DFT results

| compound | case | method | remark | surface deformation energy [eV] | adsorbate contribution to the deformation energy [eV] | ΔE_int of the deformed adsorbate and slab [eV] | non-local dispersion part of the adsorption energy [eV] | zero-point energy change upon adsorption (ΔZPE) [eV] | maximum adsorbate vibrational wavenumber (harmonic approximation) [cm-1] |
|---|---|---|---|---|---|---|---|---|---|
| O3 on GaN(0001) with the top Ga atoms 75% OH- and 25% H2O-covered | adsorbed as the whole molecule, 0.95 per square nanometre | r2SCAN+rVV10 | the slab has an unscreened polarization field; the surface is metastable, as it has a lower form | 0.02 | 0.00 | -0.34 | -0.13 | 0.03 | 1217 |